amorphous In-Ga-Zn oxide (In:Ga:Zn = 1:1:4), O atom (neighbours Ga at 1.83 Å (which has 4 O), Zn at 1.98 Å (4 O), In at 2.14 Å (5 O)), defect-free, quenched sample 3 by DFT-r2SCAN (remark: not checked against measurements; a learned potential made the glass) => initial-state O 1s binding-energy shift (relative to its element's mean in the defect-free film) -0.21 eV
InGaZnO4 in a low-density amorphous state at 4.75 g/cm³, O atom (bonded to 1 In, 1 Ga and 2 Zn; 2.87 Å from the defect) at an O vacancy (charge 0; the missing O was bonded to 1 In, 2 Ga and 1 Zn; nearest metals Ga at 1.6 Å, In at 2.1 Å, Ga at 2.2 Å, Zn at 2.5 Å and Ga at 2.9 Å) by DFT-r2SCAN (remark: not checked against measurements; a learned potential made the glass; with the core hole its sign may differ) => initial-state O 1s binding-energy shift (relative to its element's mean in the defect-free film) 0.53 eV, initial-state O 1s binding-energy shift (relative to the same atom without the defect) -0.18 eV
In2O3 in the amorphous phase, O atom (bonded to 3 In; 3.03 Å from the defect) at an O vacancy holding two H (charge 0; as two H on metals; the missing O was bonded to 4 In; nearest metals In at 2.0 Å, In at 2.2 Å, In at 2.3 Å, In at 2.6 Å and In at 3.7 Å) by DFT-r2SCAN (remark: not checked against measurements; a learned potential made the glass; with the core hole its sign may differ) => initial-state O 1s binding-energy shift (relative to its element's mean in the defect-free film) 0.09 eV, initial-state O 1s binding-energy shift (relative to the same atom without the defect) 0.10 eV
amorphous indium gallium zinc oxide with an atomic ratio of In:Ga:Zn = 1:3:6, O atom (bonded to 1 Ga and 3 Zn; 3.23 Å from the defect) at an O vacancy (charge +2; the missing O was bonded to 1 Ga and 3 Zn; nearest metals Zn at 2.2 Å, Ga at 2.5 Å, Zn at 2.6 Å, Zn at 2.7 Å and Zn at 3.4 Å) by DFT-r2SCAN (remark: not checked against measurements; a learned potential made the glass; without the cell's charged background, about 0.2 eV higher per unit of positive charge; with the core hole its sign may differ) => initial-state O 1s binding-energy shift (relative to its element's mean in the defect-free film) 0.38 eV, initial-state O 1s binding-energy shift (relative to the same atom without the defect) 0.25 eV
amorphous indium gallium zinc oxide with an atomic ratio of In:Ga:Zn = 3:1:2, O atom (bonded to 1 In, 1 Ga and 2 Zn; 2.22 Å from the defect) at interstitial H (charge -1; as H on metal; nearest metals Zn at 1.8 Å, In at 1.8 Å, Ga at 2.3 Å, Zn at 2.6 Å and In at 3.5 Å) by DFT-r2SCAN (remark: not checked against measurements; a learned potential made the glass; usually not the lowest form at this charge; without the cell's charged background, about 0.2 eV higher per unit of positive charge; with the core hole its sign may differ) => initial-state O 1s binding-energy shift (relative to its element's mean in the defect-free film) 0.48 eV, initial-state O 1s binding-energy shift (relative to the same atom without the defect) -0.35 eV
amorphous GaZnO_x (Ga/Zn = 5/1), O atom (bonded to 2 Ga and 1 Zn; 3.90 Å from the defect) at an O vacancy holding one H (charge +1; as H on metal; the missing O was bonded to 3 Ga; nearest metals Ga at 1.8 Å, Ga at 2.2 Å, Ga at 2.4 Å, Ga at 3.3 Å and Ga at 3.5 Å) by DFT-r2SCAN (remark: not checked against measurements; a learned potential made the glass; without the cell's charged background, about 0.2 eV higher per unit of positive charge; with the core hole its sign may differ) => initial-state O 1s binding-energy shift (relative to its element's mean in the defect-free film) 0.14 eV, initial-state O 1s binding-energy shift (relative to the same atom without the defect) -0.02 eV
amorphous indium gallium zinc oxide with an atomic ratio of In:Ga:Zn = 5:1:3, O atom (bonded to 3 In and 1 Zn; 3.33 Å from the defect) at an O vacancy holding one H (charge +1; as H on metal; the missing O was bonded to 2 In and 2 Zn; nearest metals Zn at 1.7 Å, In at 2.5 Å, In at 2.7 Å, Zn at 2.8 Å and Ga at 3.1 Å) by DFT-r2SCAN (remark: not checked against measurements; a learned potential made the glass; includes a lasting rearrangement of the glass; without the cell's charged background, about 0.2 eV higher per unit of positive charge; with the core hole its sign may differ) => initial-state O 1s binding-energy shift (relative to its element's mean in the defect-free film) 0.36 eV, initial-state O 1s binding-energy shift (relative to the same atom without the defect) -0.06 eV
amorphous indium gallium zinc oxide with an atomic ratio of In:Ga:Zn = 1:1:2, O atom (bonded to 2 Ga and 1 Zn; 2.93 Å from the defect) at an O vacancy (charge 0; the missing O was bonded to 2 Ga and 1 Zn; nearest metals Ga at 1.5 Å, Ga at 1.8 Å, Ga at 3.2 Å, Zn at 3.3 Å and Zn at 3.4 Å) by DFT-r2SCAN (remark: not checked against measurements; a learned potential made the glass; includes a lasting rearrangement of the glass; with the core hole its sign may differ) => initial-state O 1s binding-energy shift (relative to its element's mean in the defect-free film) -0.37 eV, initial-state O 1s binding-energy shift (relative to the same atom without the defect) 0.35 eV
amorphous indium gallium zinc oxide with an atomic ratio of In:Ga:Zn = 5:1:6, O atom (bonded to 2 In and 1 Zn; 2.79 Å from the defect) at an O vacancy (charge 0; the missing O was bonded to 1 In, 1 Ga and 1 Zn; nearest metals Ga at 1.5 Å, Zn at 1.7 Å, In at 2.4 Å, Zn at 3.2 Å and In at 3.7 Å) by DFT-r2SCAN (remark: not checked against measurements; a learned potential made the glass; with the core hole its sign may differ) => initial-state O 1s binding-energy shift (relative to its element's mean in the defect-free film) -0.27 eV, initial-state O 1s binding-energy shift (relative to the same atom without the defect) -0.03 eV
amorphous In-Ga-Zn oxide (In:Ga:Zn = 2:1:1), O atom (bonded to 2 In and 2 Ga; 2.69 Å from the defect) at an O vacancy holding two H (charge 0; as two H on metals; the missing O was bonded to 2 Ga and 1 Zn; nearest metals Ga at 1.9 Å, Zn at 1.9 Å, Ga at 2.2 Å, Ga at 2.8 Å and In at 3.6 Å) by DFT-r2SCAN (remark: not checked against measurements; a learned potential made the glass; includes a lasting rearrangement of the glass; with the core hole its sign may differ) => initial-state O 1s binding-energy shift (relative to its element's mean in the defect-free film) 1.16 eV, initial-state O 1s binding-energy shift (relative to the same atom without the defect) 0.26 eV
amorphous InGaO_x (In/Ga = 1/1), O atom (bonded to 1 In and 2 Ga; 2.90 Å from the defect) at an O vacancy (charge 0; the missing O was bonded to 1 In and 2 Ga; nearest metals Ga at 1.4 Å, Ga at 1.6 Å, In at 2.6 Å, In at 3.8 Å and In at 3.9 Å) by DFT-r2SCAN (remark: not checked against measurements; a learned potential made the glass; with the core hole its sign may differ) => initial-state O 1s binding-energy shift (relative to its element's mean in the defect-free film) -0.22 eV, initial-state O 1s binding-energy shift (relative to the same atom without the defect) -0.03 eV
amorphous indium gallium zinc oxide with an atomic ratio of In:Ga:Zn = 10:1:1, O atom (bonded to 4 In; 3.12 Å from the defect) at an O vacancy (charge +2; the missing O was bonded to 3 In and 1 Zn; nearest metals In at 2.5 Å, In at 2.5 Å, In at 2.6 Å, Zn at 2.7 Å and In at 3.3 Å) by DFT-r2SCAN (remark: not checked against measurements; a learned potential made the glass; without the cell's charged background, about 0.2 eV higher per unit of positive charge; with the core hole its sign may differ) => initial-state O 1s binding-energy shift (relative to its element's mean in the defect-free film) 0.28 eV, initial-state O 1s binding-energy shift (relative to the same atom without the defect) 0.23 eV